First-principles data

Task: estimate the HSE06 (partly with r2SCAN force constants) + T-matrix and Boltzmann transport result for Mo incorporated on the Si sublattice in 4H-silicon carbide (4H polytype, quasi-cubic (k) Si site, charge +1, 1 unpaired electron, no free-carrier scattering, averaged over directions) (remark: the same calculation in r2SCAN missed its lab check on dopants that give free carriers; the defect's scattering is probably a little low; leaves out scattering by the defect's spin or reorientation; rough, as its electronic state depends on the k-points; the force constants are rough).
Answer: defect concentration at which κ_latt(300 K) is 10% below its defect-free value 1.2e+18 cm⁻³ and defect concentration at which κ_latt(300 K) is 50% below its defect-free value 3.5e+19 cm⁻³